DFT results

KCu2H3Se2O10 in No. 12
functional: DFT-HSE06
maximum absolute local magnetic moment on Cu (atomic-sphere integration): 0.79 μB

CuV4O11 in Cm
functional: DFT-HSE06
maximum absolute local magnetic moment on Cu (atomic-sphere integration): 0.76 μB